| crystal | case | functional | remark | ⁹¹Zr nuclear quadrupole coupling constant (NQCC) [MHz] | η_EFG |
|---|---|---|---|---|---|
| m-ZrO₂ | Cu dopant on a Zr site, charge 0, spin 1/2, about C1 symmetry, nucleus: Zr with 7 O at 2.05 to 2.28 Å, 2.11 Å from the atom with the most spin | DFT-HSE06 | not checked against measurements | -20.2 | 0.52 |